Simulation summary

| Formula | Space group | Method | Remark | Result |
|---|---|---|---|---|
| TiTa14Cr | Cmmm | r2SCAN | - | magnetic moment 0.0 μB per atom |
| Au5Ga2Sn2 | C2/m | r2SCAN | - | electrons per atom (filled shells, Au 5d) 9.6; band centre from the Fermi level (filled shells, Au 5d) -4.86 eV; electrons per atom (filled shells, Ga 4s) 1.4; band centre from the Fermi level (filled shells, Ga 4s) -6.40 eV; electrons per atom (filled shells, Ga 4p) 2.2; band centre from the Fermi level (filled shells, Ga 4p) -3.74 eV |
| Ta2NbGe | Cmcm | r2SCAN | - | states at Fermi level with spin-orbit coupling 0.46 per eV per atom |
| Sc3BC3 | Cmcm | r2SCAN | - | electrons per atom (filled shells, Sc 3d) 1.7; electrons per atom (filled shells, B 2p) 2.3; electrons per atom (filled shells, C 2p) 3.5; band centre from the Fermi level (filled shells, C 2p) -2.82 eV |
| CsPb2BiBr8 | P2/m | r²SCAN + spin-orbit coupling | - | valence spin splitting 0.00 meV; valence spin splitting coefficient α 0.00 eV Å; conduction spin splitting 0.00 meV; conduction spin splitting coefficient α 0.00 eV Å |
| Mn2Al3Si2 | Cm | r2SCAN | - | shear modulus 99.7 GPa; Young's modulus 236 GPa; Poisson ratio 0.18; density 4.45 g/cm³; hydrostatic bulk modulus 123 GPa; universal anisotropy index 0.25 |
| BaCa2(AsO4)2 | R-3 | r2SCAN | - | nearest neighbours (As–O) 1.68 Å; nearest neighbours (Ca–O) 2.37 Å; nearest neighbours (Ba–O) 2.72 Å |
| Sr2ScAg3Sn4 | P-4m2 | r2SCAN | metallic, and in good metals electrons carry most of the heat | bulk over shear modulus 2.43; longitudinal sound speed 3.69 km/s; transverse sound speed 1.90 km/s; mean sound speed 2.13 km/s; Debye temperature 213 K; minimum lattice thermal conductivity 0.47 W/(m K) |
| C9H6CoN8O2 | C2 | r²SCAN+rVV10 | - | nearest neighbours (C–H) 1.08 Å; nearest neighbours (C–N) 1.16 Å; nearest neighbours (O–N) 1.28 Å; nearest neighbours (C–C) 1.37 Å; nearest neighbours (Co–O) 2.02 Å; nearest neighbours (Co–N) 2.06 Å |
| RaMg2Sb2 | P-3m1 | r²SCAN+rVV10 | - | field gradient Vzz (Ra) -8.24 ×10²¹ V/m²; field gradient's asymmetry (Ra) 0.00; field gradient Vzz (Mg) -0.019 ×10²¹ V/m²; field gradient's asymmetry (Mg) 0.00; quadrupole coupling size (Mg) 0.093 MHz; highest NQR line (Mg) 0.028 MHz |
| Ba3LaPa2N6 | C2/m | r2SCAN | - | nearest neighbours (Pa–N) 2.20 Å; nearest neighbours (La–N) 2.59 Å; nearest neighbours (Ba–N) 2.76 Å |
| CaZr4Pd5 | P4/mmm | r2SCAN | - | nearest neighbours (Zr–Pd) 2.77 Å; nearest neighbours (Ca–Pd) 3.26 Å |